Computed values

Task: estimate the transition-state theory on optB88-vdW//r²SCAN+rVV10 result for MoO2Cl2 adsorbed on a full inhibitor layer of butylphosphonic acid (bound by BuPO3H2 → PC4H10O3* + ½ H2; 5.6 per nm²) on TiN(100) (clean surface) (1.78 nm² surface unit cell, gas-phase pressure of 10 Pa) (remark: not checked against measurements; with estimated vibrations).
Answer: log10 θeq of the intact molecule at 400 °C, neglecting reactions -9.1